DFT results

At the HSE06 on r2SCAN+rVV10 geometries level, perovskite BaTiO3 with 3 Ca for Ba in 8 formula units (one quasi-random cell, stress-free) (remark: not checked against measurements; the perovskite cell's tilts and polarity may come from its cation order) shows an energy relative to 0.625 perovskite BaTiO3 + 0.375 perovskite CaTiO3 of 119.1 meV per formula unit.